Computed values

## dimerized Si(100)-(2×1) slab with one Si–NH₂ and one Si–H bond per dimer (all Si–NH₂ on the same side of the row), band of the symmetric Si-N stretch of NH bonded to two Si (mixed with the rock of CH3 bonded to Si; Si-C stretch of CH3 bonded to Si; one mode per cell) at the reacting site after the step N-H* + SiMe3(NMe2) → N-SiMe3* + HNMe2, 1.2 nm² cell
PBEsol results
remark: not checked against measurements; the product may have lower forms
IR intensity per cell with the field normal to the surface: 0.0 km/mol

## (101) surface of α-cristobalite SiO₂ with 4.9 Q³ silanols/nm², band of the bend of OH bonded to Si (mixed with the motion of the slab's own bonds; Si-O stretch of OH bonded to Si; 2 modes per cell) at the reacting site before the step O-HfCl3* + H2O → O-HfCl2(OH)* + HCl (earlier: HfCl4 binds at O-H and loses Cl as HCl), 1.6 nm² cell
PBEsol results
remark: not checked against measurements; less sure, as it couples to atoms that were held
IR intensity per cell with the field normal to the surface: 120 km/mol